Simulation summary

Crystal; Space group; Case; Method; Work function Φ [eV]
Ba6IrO2; C2/c; (310) surface, ending in half a plane of Ba over Ba, Ba, Ir, Ir and Ba; r2SCAN+rVV10; 2.45